[PBEsol] Sn₂Ge₃C (space group Cm, #8): electronic DOS in a window of about ±0.4 eV centered on the Fermi energy = 0.168 states/eV per atom, polycrystalline shear modulus in the Voigt-Reuss-Hill approximation = 39.68 GPa, E_Hill = 99.95 GPa, Poisson's ratio from the Hill-averaged bulk and shear moduli = 0.259, polycrystalline P-wave velocity = 4.548 km s⁻¹, transverse wave speed c_T in a polycrystalline solid = 2.592 km s⁻¹